DFT results

* InGaZnO4 in a low-density amorphous state at 4.75 g/cm³, O atom (bonded to 3 In and 1 Zn; 4.00 Å from the defect) at an O vacancy holding one H (charge +1; as H on metal; the missing O was bonded to 2 In and 1 Ga; nearest metals Ga at 1.7 Å, In at 2.0 Å, In at 2.4 Å, Ga at 3.3 Å and Zn at 3.8 Å): r2SCAN (remark: not checked against measurements; a learned potential made the glass; without the cell's charged background, about 0.2 eV higher per unit of positive charge; with the core hole its sign may differ) initial-state O 1s binding-energy shift (relative to its element's mean in the defect-free film) 0.24 eV, initial-state O 1s binding-energy shift (relative to the same atom without the defect) 0.24 eV